First-principles data

formula; system; method; Bader charge of the reacting Al atom at the transition state [e]; Bader charge of the reacting F atom at the transition state [e]; Bader charge of the reacting H atom at the transition state [e]; Bader charge of the reacting I atom at the transition state [e]
α-AlF3(11-20); ligand transfer F* + HI → I* + HF, which hands I to a top Al atom (originally bonded to 5 F), 1.39 nm² cell; r2SCAN+rVV10; 2.62; -0.78; 0.45; -0.44